Computed values

## RuW2Se4 (P-1)
DFT-r2SCAN results
r2SCAN gap without the coupling: 0.63 eV

## (C8H12N2)(C2H2O4) (P-1)
DFT-r2SCAN results
r2SCAN gap without the coupling: 3.24 eV

## LiBaB9O15 (R3c)
DFT-r2SCAN results
r2SCAN gap without the coupling: 6.25 eV

## MgZnTe2 (Pmn21)
DFT-r2SCAN results
r2SCAN gap without the coupling: 2.33 eV

## HgRa2O2Br2 (C2/m)
DFT-r2SCAN results
r2SCAN gap without the coupling: 3.63 eV

## HgTl2SiTe4 (I-42m)
DFT-r2SCAN results
r2SCAN gap without the coupling: 0.65 eV

## ordered PbZr0.5Ti0.5O3 (R3)
DFT-r2SCAN results
r2SCAN gap without the coupling: 3.10 eV

## ordered Na0.8Li0.2Br (C2/m)
DFT-r2SCAN results
r2SCAN gap without the coupling: 5.17 eV